First-principles data

Mo-O bond breaking by F⁻(aq) in MoO3 modeled as a MoO2(OH)-OMoO2OH cluster (6 additional explicit water molecules, 1 M etchant, pathway in which the metal first binds the incoming group) was studied in ωB97M-V/SMD//B3LYP-D4 (remark: this method missed its lab check; no saddle was found, so a constrained structure stands in for it; includes the metal's uptake of water; the metal may hold too few waters; forms with a further bridge, which can be much lower, were left out), where its electronic energy of the second transition state relative to the separated reactants (Mo-O breaks) equals -86.9 kJ/mol.